DFT results

| Compound | Space group | System | measured | Functional | Remark | Result |
|---|---|---|---|---|---|---|
| low-temperature argyrodite Ag8SnSe6 | - | under +1.8% shear between [010] and [001] | - | GGA-PBE | - | elastic strain energy 0.181 meV per atom; shear stress τ 0.145 GPa |
| VWSe4 | - | sheet, +4% biaxial strain in its plane | - | GGA-PBEsol | - | density of electronic states g(E) within roughly 0.2 eV on either side of the Fermi level 0.604 states/eV per atom; largest on-site spin moment 0.000 μ_B; elastic strain energy 34.80 meV per atom; avg. in-plane σ_2D (tension > 0) 4.393 N/m |
| cubic perovskite calcium titanate | - | under an applied pressure of 1.5 GPa | CaTiO3 (Pnma) at ambient pressure: density 4.02 g/cm³ (298 K); CaTiO3 (cubic perovskite, Pm-3m) at ambient pressure: a = 3.897 Å (high-temperature phase, above 1634 K) | r2SCAN meta-GGA | - | lattice parameter a 3.849 Å; crystal density 3.960 g cm⁻³; mean nearest-neighbor separation 2.084 Å; avg. NN distance at the Ti site (6 neighbors) 1.924 Å |
| ordered Cd0.5Zn0.5Te | P-4m2 | -3% isotropic strain within the (001) plane | - | bond-order (force field) | - | average volume per atom 29.8 Å3/atom |
| Hf6CN5 | P-3m1 | +0.5% [1-100] uniaxial strain | - | r2SCAN+rVV10 | - | density of electronic states g(E) within roughly 0.4 eV on either side of the Fermi level 0.264 states/eV per atom |
| InGa6As2Sb5 | R3m | - | - | GGA-PBEsol | - | average volume per atom 27.7 Å3/atom |
| YScN2 | P4/mmm | -0.8% [110] uniaxial strain | - | PET-MAD-S 1.6 (machine-learned potential) | - | elastic strain energy 0.853 meV per atom; uniaxial stress (tension positive) -2.637 GPa |
| Ga2NAs | P3m1 | in the Ga2NP lattice | - | DFT-LDA | - | density of electronic states g(E) within roughly 0.2 eV on either side of the Fermi level 0.119 states/eV per atom |
| Hg6SeS2Te3 | P31m | -0.75% biaxial strain in the (10-10) plane | - | GGA-PBEsol | - | elastic strain energy 0.608 meV per atom; average in-plane stress (σ_xx + σ_yy)/2 (tensile > 0) -0.435 GPa |
| BaSrZrTiO6 | F-43m | -2% biaxial strain in the (001) plane | - | r2SCAN meta-GGA | - | elastic strain energy 13.75 meV per atom; average in-plane stress (σ_xx + σ_yy)/2 (tensile > 0) -8.242 GPa |
| ScIn3O6 | R3 | -0.8% biaxial strain in the (0001) plane | - | LAK | - | theoretical min. direct gap 3.018 eV |
| HfSnGeSi3N8 | Pm | under an applied pressure of 6 GPa | - | GGA-PBE | - | average electron effective mass 0.43 mₑ |
| WCoNi2 | Pmmm | - | - | SevenNet-0 (machine-learned potential) | not the ground state | formation energy from the elements -0.06 eV/atom |
| Na2HgO2 | I4/mmm | +0.8% isotropic strain within the (001) plane | - | DFT-LDA | - | average electron effective mass 0.60 mₑ |
| Al2Cu | P4/mmm | - | - | AM05 | - | density of electronic states g(E) within roughly 0.2 eV on either side of the Fermi level 0.296 states/eV per atom; energy relative to the Fm-3m phase 137.6 meV per atom |
| Co11Pd3 | P3m1 | -2.4% biaxial strain in the (0001) plane | - | GGA-PBEsol | - | average volume per atom 11.1 Å3/atom |